Calculated properties

The removal of one surface atom as NH3(g) on GaN(0001) with 75% of the surface Ga atoms terminated by NH2 and 25% by NH3, after adsorption of 1.0 HCl/nm² (cell area 1.05 nm²) was studied in HSE06//r2SCAN+rVV10 (remark: not checked against measurements; a rebuilt layer, which a real surface needn't reach; an upper bound; the polar slab has an unscreened field), where its lowest removal energy found among the sites, with any ligands supplied by the surface equals 0.75 eV.
Within r2SCAN+rVV10, the removal of one surface atom as Ge(g) on germanium (100) surface, initially bare with p(2×2) buckled dimers, with 0.8 × 10¹⁴ S atoms/cm² adsorbed (cell area 1.28 nm²) (remark: not checked against measurements; an upper bound) is found to have a lowest removal energy found among the sites, with any ligands supplied by the surface of 4.02 eV.
Within RPBE//r2SCAN+rVV10, the removal of one surface atom as ZrF(g) on ZrN(100) from a bare start, with 2.4 N per nm² substituted, each by 3 F (cell area 0.84 nm²) (remark: not checked against measurements; an upper bound) is found to have a lowest removal energy found among the sites, with any ligands supplied by the surface of 6.90 eV.
Within r2SCAN+rVV10, the removal of one surface atom as InBr3(g) on initially bare InP(110), after adsorbing 12.2 Br per nm² (1.47 nm² cell) (remark: not checked against measurements; a rebuilt layer, which a real surface needn't reach; an upper bound) is found to have a lowest removal energy found among the sites, with any ligands supplied by the surface of 1.82 eV.
Within RPBE//r2SCAN+rVV10, the removal of one surface atom as SiS(g) on 4H-SiC(11-20), clean before adsorbing 0.9 S nm⁻² (cell area 1.07 nm²) (remark: not checked against measurements; an upper bound) is found to have a lowest removal energy found among the sites, with any ligands supplied by the surface of 3.82 eV.
The removal of one surface atom as AuCl3(g) on initially unpassivated gold (111) surface with chlorine adsorbed to an areal density of 10.3 atoms/nm² (cell area 0.87 nm²) was studied in RPBE//r2SCAN+rVV10 (remark: not checked against measurements; a rebuilt layer, which a real surface needn't reach; an upper bound), where its lowest removal energy found among the sites, with any ligands supplied by the surface equals 0.66 eV.
Within r2SCAN+rVV10, the removal of one surface atom as AsCl3(g) on initially bare In0.5Ga0.5As(110), after adsorbing 4.1 Cl per nm² (1.46 nm² cell) (remark: not checked against measurements; a rebuilt layer, which a real surface needn't reach; an upper bound; the alloy is an ordered stand-in) is found to have a lowest removal energy found among the sites, with any ligands supplied by the surface of 3.61 eV.
Within rev-vdW-DF2//r2SCAN+rVV10, the removal of one surface atom as SiI3(g) on silicon (100) surface, initially bare with p(2×2) buckled dimers, with 10.2 × 10¹⁴ I atoms/cm² adsorbed (cell area 1.18 nm²) (remark: not checked against measurements; a rebuilt layer, which a real surface needn't reach; an upper bound) is found to have a lowest removal energy found among the sites, with any ligands supplied by the surface of 1.85 eV.
The removal of one surface atom as GaF3(g) on fluorinated β-Ga2O3 (010) surface in reconstructed form, terminal and bridging F present, with 2.2 O per nm² replaced by 2 F each (cell area 1.37 nm²) was studied in HSE06//r2SCAN+rVV10 (remark: not checked against measurements; a rebuilt layer, which a real surface needn't reach; an upper bound), where its lowest removal energy found among the sites, with any ligands supplied by the surface equals 3.53 eV.
Within rev-vdW-DF2//r2SCAN+rVV10, the removal of one surface atom as Ru(g) on initially unpassivated ruthenium (10-10) surface with chlorine adsorbed to an areal density of 2.2 atoms/nm² (cell area 0.92 nm²) (remark: not checked against measurements; an upper bound; its electronic state is in doubt; r2SCAN+rVV10's magnetism here may be an artefact) is found to have a lowest removal energy found among the sites, with any ligands supplied by the surface of 8.31 eV.
The removal of one surface atom as Nb(g) on initially unpassivated niobium (110) surface with iodine adsorbed to an areal density of 4.3 atoms/nm² (cell area 0.92 nm²) was studied in r2SCAN+rVV10 (remark: not checked against measurements; an upper bound), where its lowest removal energy found among the sites, with any ligands supplied by the surface equals 8.01 eV.
Within rev-vdW-DF2//r2SCAN+rVV10, the removal of one surface atom as H2O(g) on fluorinated cubic bixbyite Y2O3(111) (initial bridging F density 3.1 nm⁻²) at an adsorbed HF coverage of 4.1 nm⁻² (cell area 1.94 nm²) (remark: not checked against measurements; a rebuilt layer, which a real surface needn't reach; an upper bound) is found to have a lowest removal energy found among the sites, with any ligands supplied by the surface of 1.33 eV.
Within RPBE//r2SCAN+rVV10, the removal of one surface atom as HfBr4(g) on bare HfO2(001) (monoclinic, rearranged, 11.4 HBr adsorbed per nm²) (cell area 1.05 nm²) (remark: not checked against measurements; a rebuilt layer, which a real surface needn't reach; an upper bound) is found to have a lowest removal energy found among the sites, with any ligands supplied by the surface of 0.26 eV.
The removal of one surface atom as PdCl2(g) on initially bare Pd(111), after adsorbing 7.6 Cl per nm² (0.79 nm² cell) was studied in rev-vdW-DF2//r2SCAN+rVV10 (remark: not checked against measurements; an upper bound; its electronic state is in doubt; r2SCAN+rVV10's magnetism here may be an artefact), where its lowest removal energy found among the sites, with any ligands supplied by the surface equals 3.36 eV.
Within RPBE//r2SCAN+rVV10, the removal of one surface atom as SiO(g) on rearranged form of bare C54-TiSi2(001), after adsorbing 7.7 O per nm² (1.57 nm² cell) (remark: not checked against measurements; a rebuilt layer, which a real surface needn't reach; an upper bound; r2SCAN+rVV10's magnetism here may be an artefact) is found to have a lowest removal energy found among the sites, with any ligands supplied by the surface of 2.77 eV.
Within HSE06//r2SCAN+rVV10, the removal of one surface atom as AlCl3(g) on AlN(0001) with 75% of the surface Al atoms terminated by NH2 and 25% by NH3, after adsorption of 8.0 HCl/nm² (cell area 1.00 nm²) (remark: not checked against measurements; an upper bound; the polar slab has an unscreened field) is found to have a lowest removal energy found among the sites, with any ligands supplied by the surface of 5.68 eV.
Within RPBE//r2SCAN+rVV10, the removal of one surface atom as H2O(g) on initially clean, siloxane-capped alpha-quartz SiO2(0001) after adsorption of 2.8 × 10¹⁴ HF molecules/cm² (cell area 1.44 nm²) (remark: not checked against measurements; a rebuilt layer, which a real surface needn't reach; an upper bound) is found to have a lowest removal energy found among the sites, with any ligands supplied by the surface of 1.77 eV.
The removal of one surface atom as Ir(g) on initially bare Ir(100), after adsorbing 6.8 F per nm² (1.18 nm² cell) was studied in rev-vdW-DF2//r2SCAN+rVV10 (remark: not checked against measurements; an upper bound), where its lowest removal energy found among the sites, with any ligands supplied by the surface equals 8.01 eV.
The removal of one surface atom as Ni(g) on NiSi(010) (Pnma, b < a and b < c) with 28.3 O atoms per nm² adsorbed on the clean surface (cell area 1.13 nm²) was studied in rev-vdW-DF2//r2SCAN+rVV10 (remark: not checked against measurements; a rebuilt layer, which a real surface needn't reach; an upper bound; r2SCAN+rVV10's magnetism here may be an artefact; the starting surface has a lower form), where its lowest removal energy found among the sites, with any ligands supplied by the surface equals 5.00 eV.
The removal of one surface atom as Rh(g) on initially unpassivated rhodium (100) surface with hydrogen adsorbed to an areal density of 7.0 atoms/nm² (cell area 1.15 nm²) was studied in rev-vdW-DF2//r2SCAN+rVV10 (remark: not checked against measurements; an upper bound), where its lowest removal energy found among the sites, with any ligands supplied by the surface equals 6.88 eV.
The removal of one surface atom as CF(g) on initially bare diamond(100), with symmetric dimers (2×1), after adsorbing 1.0 HF per nm² (cell area 1.01 nm²) was studied in RPBE//r2SCAN+rVV10 (remark: not checked against measurements; an upper bound; its electronic state is in doubt; r2SCAN+rVV10's magnetism here may be an artefact), where its lowest removal energy found among the sites, with any ligands supplied by the surface equals 7.74 eV.
The removal of one surface atom as H2O(g) on fluorinated (110) surface of rutile GeO2 bearing 5.6 terminal and 5.6 bridging F atoms per nm², following uptake of 1.9 HF molecules per nm² (cell area 1.07 nm²) was studied in r2SCAN+rVV10 (remark: not checked against measurements; an upper bound; sensitive to the slab's thickness), where its lowest removal energy found among the sites, with any ligands supplied by the surface equals 2.19 eV.
Within HSE06//r2SCAN+rVV10, the removal of one surface atom as SrF2(g) on initially bare tetragonal SrTiO3(001), TiO2-ended, after replacing 9.9 O per nm² by 2 F each (1.21 nm² cell) (remark: not checked against measurements; a rebuilt layer, which a real surface needn't reach; an upper bound; the slab may be too thin) is found to have a lowest removal energy found among the sites, with any ligands supplied by the surface of 4.15 eV.
Within r2SCAN+rVV10, the removal of one surface atom as Ag(g) on initially unpassivated silver (111) surface with oxygen adsorbed to an areal density of 4.6 atoms/nm² (cell area 0.86 nm²) (remark: not checked against measurements; a rebuilt layer, which a real surface needn't reach; an upper bound) is found to have a lowest removal energy found among the sites, with any ligands supplied by the surface of 3.39 eV.
Within rev-vdW-DF2//r2SCAN+rVV10, the removal of one surface atom as Co(g) on initially unpassivated cobalt (0001) surface with chlorine adsorbed to an areal density of 9.5 atoms/nm² (cell area 0.63 nm²) (remark: not checked against measurements; an upper bound; its electronic state is in doubt) is found to have a lowest removal energy found among the sites, with any ligands supplied by the surface of 5.79 eV.
The removal of one surface atom as H2O(g) on HBr-dosed m-WO3(001), initially clean, at an uptake of 2.8 HBr nm⁻² (cell area 1.08 nm²) was studied in HSE06//r2SCAN+rVV10 (remark: not checked against measurements; an upper bound), where its lowest removal energy found among the sites, with any ligands supplied by the surface equals 0.91 eV.
The removal of one surface atom as Mo(g) on initially unpassivated molybdenum (211) surface with nitrogen adsorbed to an areal density of 2.1 atoms/nm² (cell area 0.97 nm²) was studied in RPBE//r2SCAN+rVV10 (remark: not checked against measurements; an upper bound; its electronic state is in doubt; r2SCAN+rVV10's magnetism here may be an artefact), where its lowest removal energy found among the sites, with any ligands supplied by the surface equals 6.36 eV.
Within rev-vdW-DF2//r2SCAN+rVV10, the removal of one surface atom as NH3(g) on H-covered NbN(100) at a coverage of 20.6 H atoms/nm², starting from the clean surface (cell area 0.78 nm²) (remark: not checked against measurements; a rebuilt layer, which a real surface needn't reach; an upper bound) is found to have a lowest removal energy found among the sites, with any ligands supplied by the surface of 1.04 eV.
Within HSE06//r2SCAN+rVV10, the removal of one surface atom as ZrF4(g) on bare ZrO2(001) (monoclinic, rearranged, 11.2 HF adsorbed per nm²) (cell area 1.07 nm²) (remark: not checked against measurements; a rebuilt layer, which a real surface needn't reach; an upper bound) is found to have a lowest removal energy found among the sites, with any ligands supplied by the surface of 3.95 eV.
The removal of one surface atom as Co(g) on (111) surface of CoSi2, terminated by a Si-Co-Si trilayer and initially bare, after adsorbing 0.9 S per square nanometre (cell area 1.10 nm²) was studied in RPBE//r2SCAN+rVV10 (remark: not checked against measurements; an upper bound), where its lowest removal energy found among the sites, with any ligands supplied by the surface equals 4.84 eV.